- wulfenite (PbMoO4), T = 300 K: DFT (r2SCAN) lattice thermal conductivity 1.3 W m-1 K-1, lattice thermal conductivity κ_pure of isotopically pure material 1.4 W m-1 K-1, κ_L at 100 nm grain size 1.2 W m-1 K-1, lattice thermal diffusivity (D_lat) 0.62 mm²/s, isochoric volumetric heat capacity 2.17 MJ/(m³ K), heat-capacity-weighted anharmonic phonon linewidth as a percentage of frequency 4.6 [measured: thermal conductivity 1.5 W/(m K) (scheelite, single crystal, 298 K)]
- rhombohedral Ba2CuO2Br in R-3m: r2SCAN+rVV10 specific heat c_v at 298 K 0.298 J/(g K)